DFT results

When an inhibitor layer of aniline (bound by aniline + NH2* → C6H6N* + NH3) on aminated (001) facet of monoclinic HfO<sub>2</sub> with bridge sites occupied by NH<sub>2</sub> at 3.8 groups/nm² and OH at 3.8 groups/nm² (1.06 nm² cell) is calculated with r2SCAN+rVV10 (remark: this method missed its lab check on layers' densities and losses; the slab has a lower form), the reaction energy per added molecule (from 0 to 0.9 per nm²) is -0.04 eV, the reaction energy per added molecule (from 0.9 to 1.9 per nm²) is -0.12 eV, the reaction energy per added molecule (from 1.9 to 2.8 per nm²) is -0.12 eV and the reaction energy per added molecule (from 2.8 to 3.8 per nm²) is -0.22 eV.
When an ordered monolayer of the phosphonic acid C4H11O3P (R-PO(OH)2 → RPO3H* + ½ H2, R = butyl) on clean Mo(110) is calculated with rev-vdW-DF2 (remark: not checked against measurements; a small difference, which magnifies errors), the reaction energy per added molecule (on going from 3.58 to 4.09 per nm², negative if favourable) is -3.1 eV and the reaction energy per added molecule (on going from 4.09 to 4.77 per nm², negative if favourable) is -3.8 eV.
We ran rev-vdW-DF2 on an ordered monolayer of the thiol C8H18S (R-SH → RS* + ½ H2, R = octyl) on bare TiN(100) (remark: not checked against measurements; a small difference, which magnifies errors) and found that its reaction energy per added molecule (on going from 3.20 to 3.74 per nm², negative if favourable) is -1.9 eV and its reaction energy per added molecule (on going from 3.74 to 4.48 per nm², negative if favourable) is -2.0 eV.
When an inhibitor layer of hexamethyldisilazane (bound by SiMe3(NHSiMe3) → Si2C6H18N* + ½ H2) on clean Cu(111) (1.48 nm² cell) is calculated with r2SCAN+rVV10 (remark: this method missed its lab check on layers' densities and losses; this layer may not form), the reaction energy per added molecule (from 0 to 0.7 per nm²) is -0.26 eV, the reaction energy per added molecule (from 0.7 to 1.3 per nm²) is -0.34 eV and the reaction energy per added molecule (from 1.3 to 2 per nm²) is -0.12 eV.
When an inhibitor layer of (diethylamino)trimethylsilane (bound by SiMe3(NEt2) + H* → SiC3H9* + C4H11N) on a-SiO<sub>2</sub> (4.1 OH/nm²) (1.45 nm² cell) is calculated with rev-vdW-DF2//r2SCAN+rVV10 (remark: r2SCAN+rVV10 missed its lab check on layers' densities and losses; one patch of a glass that a learned potential made; the slab has a lower form), the reaction energy per added molecule (from 0 to 0.7 per nm²) is -1.02 eV, the reaction energy per added molecule (from 0.7 to 1.4 per nm²) is -1.04 eV, the reaction energy per added molecule (from 1.4 to 2.1 per nm²) is -0.77 eV, the reaction energy per added molecule (from 2.1 to 2.8 per nm²) is -0.58 eV and the reaction energy per added molecule (from 2.8 to 3.4 per nm²) is -0.28 eV.
When an ordered monolayer of the amine C18H39N (R-NH2 → RNH2*, R = octadecyl) on clean W(110) is calculated with rev-vdW-DF2 (remark: not checked against measurements; a small difference, which magnifies errors), the reaction energy per added molecule (on going from 3.54 to 4.04 per nm², negative if favourable) is -1.9 eV and the reaction energy per added molecule (on going from 4.04 to 4.72 per nm², negative if favourable) is -2.4 eV.
We ran rev-vdW-DF2//r2SCAN+rVV10 on an inhibitor layer of aniline (bound by aniline + OH* → C6H6N* + H2O) on a-Al<sub>2</sub>O<sub>3</sub> (7.2 OH/nm²) (1.11 nm² cell) (remark: r2SCAN+rVV10 missed its lab check on layers' densities and losses; one patch of a glass that a learned potential made; the full layer is unfavourable at 200 °C and 100 Pa; the slab has a lower form) and found that its reaction energy per added molecule (from 3.6 to 4.5 per nm²) is 0.64 eV and its reaction energy per added molecule (from 4.5 to 5.4 per nm²) is 1.98 eV.
We ran r2SCAN+rVV10 on an inhibitor layer of hexafluoroacetylacetone (enol) (bound by Hhfac → C5HO2F6* + ½ H2) on clean Ru(0001) (1.57 nm² cell) (remark: this method missed its lab check on layers' densities and losses) and found that its reaction energy per added molecule (from 0 to 0.6 per nm²) is -2.53 eV, its reaction energy per added molecule (from 0.6 to 1.3 per nm²) is -2.64 eV, its reaction energy per added molecule (from 1.3 to 1.9 per nm²) is -2.46 eV, its reaction energy per added molecule (from 1.9 to 2.5 per nm²) is -1.28 eV and its reaction energy per added molecule (from 2.5 to 3.2 per nm²) is 0.85 eV.